GGA-PBEsol predicts that a neutral Sb vacancy in hexagonal Ba3Sr2Sb3 (space group P6_3/mcm, no. 193) (32-atom cell, from the pure elements) has a ΔE_f of 3.29 eV. HSE06 hybrid DFT predicts that Ge on the Al site (site 1 of 4) in monoclinic Ga4Al4N7P (space group Pm, no. 6) (1 in 8) (remark: doubtful: it includes the strain energy of another functional's geometry) has a substitutional energy of 3.71 eV.